First-principles data

Ca2AcUO6 [R3, rhombohedral] | r2SCAN+U shifted to the HSE06 gap | static refractive index n(0) 1.93 | clamped-ion dielectric permittivity ε(∞) 3.72 | refractive index n (λ = 589 nm) 1.96 | long-wavelength Δn 0.014 | birefringence at a wavelength of 589 nm 0.014 | Abbe number Vd 37
AgGaP2S6 [Pbca, orthorhombic] | r2SCAN+rVV10 | main component Vzz of the EFG tensor at Ag -6.38 ×10²¹ V/m² | silver electric field gradient (EFG) asymmetry parameter 0.83 | main component Vzz of the EFG tensor at Ga -3.38 ×10²¹ V/m² | gallium electric field gradient (EFG) asymmetry parameter 0.63 | Ga quadrupolar coupling constant CQ (absolute value) 14.0 MHz | position of the highest-frequency peak in the gallium NQR spectrum 7.44 MHz
Au3NbTe4 [P-43m, cubic] | r2SCAN+rVV10 | shear modulus G 18.6 GPa | Young's modulus E 47.0 GPa | Poisson's ratio ν 0.27 | ρ 8.29 g cm⁻³ | K 33.5 GPa | universal elastic anisotropy index 0.03
MnGaO3 [Cmcm] | r2SCAN+U | electron DOS effective mass 2.0 m0 | Nc at 300 K 7.1e+19 cm⁻³ | energy distance to the next-lowest conduction band with the same spin orientation 0.12 eV | hole effective mass mp* 4.1 m0 | mdh* 4.8 m0 | 300 K effective density of valence-band states NV 2.7e+20 cm⁻³
C14H12Cl2CuN4S2 [P21] | r2SCAN+rVV10 | energy above the convex hull 211 meV/atom | E_coh 4.91 eV per atom | ρ 1.90 g cm⁻³
Cs2AgCrI6 [Fm-3m, cubic] | r2SCAN+U+rVV10 | Cs 5p electron count per atom (filled states) 6.0 | occupied Cs 5p band center relative to the valence band maximum -7.43 eV | Ag 4d electron count per atom (filled states) 9.9 | occupied Ag 4d band center relative to the valence band maximum -3.27 eV | Cr 3d electron count per atom (filled states) 4.7 | occupied Cr 3d band center relative to the valence band maximum -2.30 eV
Ca3Pd [Cmcm, orthorhombic] | DFT-r2SCAN | shear modulus G 13.3 GPa | Young's modulus E 34.2 GPa | Poisson's ratio ν 0.28 | ρ 2.97 g cm⁻³ | K 25.5 GPa | universal elastic anisotropy index 0.42
SrAl3 [P63/mmc, hexagonal] | DFT-r2SCAN | product of resistivity and electron mean free path along the least favourable axis 18.9 ×10⁻¹⁶ Ω m²
LaNi2SnSb [P4/nmm, tetragonal] | DFT-r2SCAN | Im ε_inter at ħω = 0.5 eV 49 | Im ε_inter at ħω = 0.75 eV 35 | Im ε_inter at ħω = 1 eV 26 | Im ε_inter at ħω = 1.25 eV 20 | Im ε_inter at ħω = 1.5 eV 19 | Im ε_inter at ħω = 2 eV 15
Na6IrO6 [R-3, rhombohedral] | DFT-r2SCAN | average volume per atom 12.7 Å³ per atom
LaMg8Ni4 [I4/mmm] | DFT-r2SCAN | reflectance (λ = 450 nm) 64 % | reflectance (λ = 550 nm) 57 % | reflectance (λ = 633 nm) 56 % | reflectance (λ = 650 nm) 57 %
RbInBr2 [P4/mmm, tetragonal] | r2SCAN+rVV10 shifted to the HSE06 gap | calculated absorption edge offset above Eg 0.04 eV | direct absorption edge (α = 10 μm⁻¹) 3.13 eV | α at 589 nm (direct transitions only) 0.00 per μm | photovoltaic efficiency limit of a 0.5 μm film from direct optical transitions 14.9 %
K2LiPaTe4 [P2/m, monoclinic] | r2SCAN+rVV10 | electron DOS effective mass 14 m0 | Nc at 300 K 1.3e+21 cm⁻³ | energy separation to the next conduction band 0.01 eV | hole effective mass mp* 2.2 m0 | mdh* 5.2 m0 | 300 K effective density of valence-band states NV 3e+20 cm⁻³
Ca2FeO3Br [P4/nmm, tetragonal] | r2SCAN+U+rVV10 | main component Vzz of the EFG tensor at Fe 4.87 ×10²¹ V/m² | iron electric field gradient (EFG) asymmetry parameter 0.00 | main component Vzz of the EFG tensor at Br -0.87 ×10²¹ V/m² | bromine electric field gradient (EFG) asymmetry parameter 0.00 | Br quadrupolar coupling constant CQ (absolute value) 6.47 MHz | position of the highest-frequency peak in the bromine NQR spectrum 3.24 MHz
Np2Cl8F [P-1, triclinic], 237Np Mössbauer resonance | r2SCAN+rVV10 | chemical isomer shift of neptunium with respect to NpAl2 -13 mm/s
Mn2CoGe [Imm2, orthorhombic] | DFT-r2SCAN | mean Bader effective charge QB of Mn 0.42 e | mean Bader effective charge QB of Co -0.22 e | mean Bader effective charge QB of Ge -0.62 e
Ba2ZnReO6 [Fm-3m, cubic] | r2SCAN shifted to the HSE06 gap | photovoltaic efficiency limit of a 0.5 μm film from direct optical transitions 22.2 %
Ni2RhSb [P4/mmm] | DFT-r2SCAN | B0 201 GPa
Ba6AgIn5 [Cmmm, orthorhombic] | DFT-r2SCAN | reflectance (λ = 450 nm) 58 % | reflectance (λ = 550 nm) 62 % | reflectance (λ = 633 nm) 61 % | reflectance (λ = 650 nm) 61 %
Y4ZnN3 [P63/mmc, hexagonal] | DFT-r2SCAN | Drude plasma energy ħΩ_p 2.90 eV | root-mean-square Fermi velocity 4.52 ×10⁵ m/s | bulk resistivity × electron mean free path 29.4 ×10⁻¹⁶ Ω m² | lowest Drude plasma frequency 1.07 eV | largest principal value of ωp 3.48 eV | best-axis ρλ 20.8 ×10⁻¹⁶ Ω m²
europium digermanide [Cmmm, orthorhombic] | DFT-r2SCAN | DOS at EF 0.45 per eV per atom
Cd2PdCl6 [C2/c, monoclinic] | r2SCAN+rVV10 | main component Vzz of the EFG tensor at Cd 10.0 ×10²¹ V/m² | cadmium electric field gradient (EFG) asymmetry parameter 0.82
europium orthosilicate [P21/c, monoclinic] | DFT-r2SCAN | opposite-spin valence band edge below the VBM 4.56 eV | energy of the other spin channel's band edge above the conduction band minimum 0.55 eV
LiLaGe2 [Pnma] | DFT-r2SCAN | C11 69.8 GPa | C12 40.1 GPa | C13 30.9 GPa | C22 141 GPa | C23 33.7 GPa | C33 129 GPa
NbMnRuSi [F-43m] | DFT-r2SCAN | Im ε_inter at ħω = 0.5 eV 0.32 | Im ε_inter at ħω = 0.75 eV 0.61 | Im ε_inter at ħω = 1 eV 0.82 | Im ε_inter at ħω = 1.25 eV 2.7 | Im ε_inter at ħω = 1.5 eV 12 | Im ε_inter at ħω = 2 eV 32
Ti5Pt2C3 [R-3m] | DFT-r2SCAN | NN Ti–C separation 2.08 Å | NN Ti–Pt separation 2.75 Å
Rb3Dy3HfSe8 [R-3m, rhombohedral] | r2SCAN+rVV10 shifted to the HSE06 gap | ordinary-ray index of refraction at a wavelength of 589 nm 2.60 | refractive index at 589 nm for light polarized along c 2.34
CsK2CdBr5 [I4/mcm] | r2SCAN+rVV10 | mean Bader effective charge QB of Cs 0.85 e | mean Bader effective charge QB of K 0.85 e | mean Bader effective charge QB of Cd 1.00 e | mean Bader effective charge QB of Br -0.71 e
CaMg2In4 [I4/mmm, tetragonal] | DFT-r2SCAN | Ca 3d partial density of states at the Fermi level per eV per Ca atom 0.40 | In 5s partial density of states at the Fermi level per eV per In atom 0.10 | In 5p partial density of states at the Fermi level per eV per In atom 0.44
Tl2ScGaI6 [R3] | r2SCAN+rVV10 | formation energy -0.88 eV per atom
Pd5Cu4Ga [P4/mmm, tetragonal] | DFT-r2SCAN | unscreened free-electron (Drude) plasma energy 5.14 eV | minimum unscreened ħω_p over polarizations 4.90 eV | plasmonic figure of merit −ε′/ε″ at 633 nm 0.58 | solar absorptivity of the opaque material 35 % | light transmittance τv of a 10 nm layer 28 % | width of the hyperbolic region 0.00 eV
orthorhombic cesium lead bromide | r2SCAN shifted to the HSE06 gap + spin-orbit coupling | calculated absorption edge offset above Eg 0.15 eV | direct absorption edge (α = 10 μm⁻¹) 2.82 eV | α at 589 nm (direct transitions only) 2.6 per μm | photovoltaic efficiency limit of a 0.5 μm film from direct optical transitions 26.1 %